Simulation summary

Formula & Space group & System & Method & Remark & Computed band gap [eV] \\
\hline
Pb4Fe2RuIrSr2 & C222, #21 & - & HSEsol & - & 0.00 \\
CoMn2Si & F-43m, #216 & constrained to the Mn2RuSi lattice & PBEsol & doubtful & 0.00 \\
Na2YBiSe4 & P2/m & - & HSE06 & - & 2.29 \\
Mo2SiGe3 & Cm & - & HSE06 & - & 0.00 \\
Ga2AgLiS4 & I-4, #82 & - & HSE06 & - & 3.21 \\
AlInO3 & Pm-3m, #221 & constrained to the LaAlO3 lattice & LDA & - & 0.00 \\
CoZr2Si2 & C2/m, #12 & +0.8% uniaxial strain parallel to [010] & optB86b-vdW & - & 0.00 \\
ZnZrMg & P4/nmm, #129 & under biaxial strain of +3.6% in the (001) plane & BEEF-vdW & - & 0.00 \\